Computed values

Formula	Symmetry	Case	Theory	Remark	Result	measured
Si5CGe4	R3m	-	DFT-HSE06	-	DOS near E$_F$ (about ±0.2 eV) 0.034 states/eV per atom	-
B2 CoFe	-	-2.4% (110) biaxial strain	DFT-HSE06	-	DOS near E$_F$ (about ±0.2 eV) 0.135 states/eV per atom; spin polarisation in the vicinity of the Fermi level 63.59 %; largest local magnetic moment (spin contribution) 3.315 Bohr magnetons; strain energy 17.12 meV atom⁻¹; avg. in-plane stress (+ = tension) -10.53 GPa	unstrained Fe0.5Co0.5 (B2, Pm-3m): ordered moment = 3 μB (for Fe, ordered alloy, approximate value, polarised neutron diffraction)
TiIr$_2$Au	P4/mmm, no. 123	lattice fixed to that of TiIr$_2$Cu	DFT-r2SCAN	-	DOS near E$_F$ (about ±0.2 eV) 0.533 states/eV per atom; Fermi velocity averaged over the Fermi surface 4.550 10⁵ m/s; direction-averaged Drude plasma frequency 5.065 eV; in-plane Drude plasma frequency 5.258 eV; ħω_p,c 4.657 eV; direction-averaged ρλ 10.24 10⁻¹⁶ Ω m²	-
Sn3S4Te2	P-3m1	-	N12	-	DOS near E$_F$ (about ±0.2 eV) 0.398 states/eV per atom	-
Ti$_3$Ir$_2$NiGa$_3$	P$\bar{6}$2m, no. 189	-	DFT-PBEsol	-	DOS near E$_F$ (about ±0.2 eV) 0.372 states/eV per atom; G$_H$ 93.29 GPa; aggregate Young's modulus Y (VRH) 240.5 GPa; elastic constant C$_{11}$ 325.1 GPa; elastic constant C$_{12}$ 143.6 GPa; elastic constant C$_{13}$ 127.6 GPa	-
AlTaGe	P4/nmm, no. 129	-	HISS	-	DOS near E$_F$ (about ±0.2 eV) 0.332 states/eV per atom	-
Ta3NbMo2	P4/mmm	-	WC	-	DOS near E$_F$ (about ±0.2 eV) 0.958 states/eV per atom	-
HfTaAu	P4/nmm, no. 129	-	HSE12	-	DOS near E$_F$ (about ±0.2 eV) 0.465 states/eV per atom	-
ZrAu2	I4/mmm	on the lattice of NbAu2	DFT-HSE06	-	DOS near E$_F$ (about ±0.2 eV) 0.598 states/eV per atom; Fermi velocity averaged over the Fermi surface 7.256 10⁵ m/s	-
Ti$_2$SiO	R3m, no. 160	-	DFT-r2SCAN	-	DOS near E$_F$ (about ±0.2 eV) 0.635 states/eV per atom; Fermi velocity averaged over the Fermi surface 2.530 10⁵ m/s	-
MnInAl	P4$_2$/mmc, no. 131	-	DFT-HSE06	not the ground state	DOS near E$_F$ (about ±0.2 eV) 0.420 states/eV per atom; spin polarisation in the vicinity of the Fermi level -12.49 %; largest local magnetic moment (spin contribution) 3.969 Bohr magnetons	-
Ti$_2$Ni	I4/mmm, no. 139	-1.2% (001) biaxial strain	r2SCAN+rVV10	-	DOS near E$_F$ (about ±0.2 eV) 0.721 states/eV per atom; Fermi velocity averaged over the Fermi surface 3.648 10⁵ m/s; strain energy 2.448 meV atom⁻¹; avg. in-plane stress (+ = tension) -2.134 GPa	-
ZrV$_2$N	P4/nmm, no. 129	-	LAK	-	DOS near E$_F$ (about ±0.2 eV) 0.795 states/eV per atom	-
Ti$_4$Fe	I4/m, no. 87	+1.6% (001) biaxial strain	DFT-PBEsol	-	DOS near E$_F$ (about ±0.2 eV) 1.291 states/eV per atom; strain energy 5.623 meV atom⁻¹; avg. in-plane stress (+ = tension) 3.816 GPa	-
AlB$_3$NAs$_3$	Pm, no. 6	-	DFT-HSE06	-	DOS near E$_F$ (about ±0.2 eV) 0.179 states/eV per atom	-
Cu$_2$IrZn	P4/mmm, no. 123	-	BEEF-vdW	-	DOS near E$_F$ (about ±0.2 eV) 0.515 states/eV per atom; Fermi velocity averaged over the Fermi surface 4.841 10⁵ m/s	-
Y$_2$ZrAg$_3$	P$\bar{3}$m1, no. 164	-	BLYP	-	DOS near E$_F$ (about ±0.2 eV) 1.272 states/eV per atom	-
H-phase Ti$_2$AlN	-	uniaxially strained by +1% along [1$\bar{1}$00]	DFT-PBEsol	-	DOS near E$_F$ (about ±0.2 eV) 0.465 states/eV per atom; strain energy 1.125 meV atom⁻¹; applied uniaxial stress (σ > 0 for tension) 2.873 GPa	-
MgYIr$_2$Ga$_2$	P$\bar{3}$m1, no. 164	-	WC	-	DOS near E$_F$ (about ±0.2 eV) 0.299 states/eV per atom	-
Pt$_3$Rh	Pm$\bar{3}$m, no. 221	at 6 GPa	DFT-PBEsol	-	DOS near E$_F$ (about ±0.2 eV) 1.742 states/eV per atom; Fermi velocity averaged over the Fermi surface 3.299 10⁵ m/s	-
Hf$_4$MoPd	P4/mmm, no. 123	-	vdW-DF3-opt1	-	DOS near E$_F$ (about ±0.2 eV) 1.230 states/eV per atom	-
TiAlTa$_2$C$_4$	P2/m, no. 10	-	HSEsol	-	DOS near E$_F$ (about ±0.2 eV) 0.155 states/eV per atom	-
TiCo$_2$Ge	Fm$\bar{3}$m, no. 225	-	DFT-HSE06	doubtful	DOS near E$_F$ (about ±0.2 eV) 0.111 states/eV per atom; spin polarisation in the vicinity of the Fermi level 99.81 %; largest local magnetic moment (spin contribution) 1.378 Bohr magnetons	-
MoMn$_2$Pt	P4/mmm, no. 123	-	TM	doubtful: it relaxed to a cell whose proportions differ from the given one's by over 8%	DOS near E$_F$ (about ±0.2 eV) 0.767 states/eV per atom; Fermi velocity averaged over the Fermi surface 2.948 10⁵ m/s; spin polarisation in the vicinity of the Fermi level -39.60 %; largest local magnetic moment (spin contribution) 2.603 Bohr magnetons	-
Sc$_2$GeTe	P6$_3$/mmc, no. 194	-	DFT (LDA)	-	DOS near E$_F$ (about ±0.2 eV) 0.243 states/eV per atom	-
ZrNi$_5$	Cmmm, no. 65	lattice fixed to that of TiNi$_5$	DFT-HSE06	-	DOS near E$_F$ (about ±0.2 eV) 0.355 states/eV per atom	-
Lu$_2$Rh$_2$Sb	Immm, no. 71	-	DFT-HSE06	-	DOS near E$_F$ (about ±0.2 eV) 0.271 states/eV per atom	-
HfZrCS	P6$_3$mc, no. 186	-	rev-vdW-DF2	-	DOS near E$_F$ (about ±0.2 eV) 0.201 states/eV per atom	-
TiNbGaAl	Pmmm, no. 47	+2% (100) biaxial strain	AM05	-	DOS near E$_F$ (about ±0.2 eV) 0.547 states/eV per atom; Fermi velocity averaged over the Fermi surface 4.934 10⁵ m/s	-
V$_5$Mo	P$\bar{3}$m1, no. 164	+2.4% equibiaxial strain in (0001), other strain components zero	DFT-HSE06	-	DOS near E$_F$ (about ±0.2 eV) 0.977 states/eV per atom; strain energy 21.14 meV atom⁻¹; avg. in-plane stress (+ = tension) 9.997 GPa	-
CuZn2Ga	P63/mmc	on the lattice of RhZn2Ga	r2SCAN+SOC	-	DOS near E$_F$ (about ±0.2 eV) 0.276 states/eV per atom	-
TaW	P2$_1$/m, no. 11	-	DFT (LDA)	-	DOS near E$_F$ (about ±0.2 eV) 0.691 states/eV per atom; Fermi velocity averaged over the Fermi surface 5.938 10⁵ m/s; direction-averaged Drude plasma frequency 7.986 eV; direction-averaged ρλ 6.494 10⁻¹⁶ Ω m²	-